Computed values

| crystal | symmetry | method | remark | enthalpy of mixing ΔH_mix from the C2/m end members Sc2O3 and La2O3 [meV atom⁻¹] |
|---|---|---|---|---|
| La4Sc2O9 | Cm | PET-MAD-S 1.6 (machine-learned potential) | doubtful: the cell and its end members may not have kept one structure | 51.97 |
| La5O9Sc | Cm, No. 8 | DFT (r2SCAN) | doubtful: the cell and its end members may not have kept one structure | 37.87 |